Formula, Case, Functional, Remark, Minimum Al–Ru bond length [Å], Longest Al-Ru bond distance [Å], Shortest Al–Al bond length [Å], Longest Al-Al bond distance [Å], Al–C bond length to the adsorbate [Å], d_min(Al_surf–Co_ads) [Å]
bare RuAl(110), "surface Al atom (bonded to 6 Ru and 3 Al, and to C and 2 Co of the adsorbate; level with the adsorbate-free surface's top heavy atom) beside intact adsorbed dicobalt hexacarbonyl tert-butylacetylene, coverage 1.00 per nm²", r2SCAN+rVV10, "partly dissociated, with a bond stretched by over 18%; at best metastable, as a reacted form is lower", 2.53, 2.68, 2.93, 3.01, 2.17, 2.56